First-principles data

ωB97X-D3(BJ) predicts that gaseous NbS2⁻ (triplet, anion of: niobium disulfide) has a Nb(center)–S(ligand) distance of 2.194 angstrom and an angle S-Nb-S of 124 deg.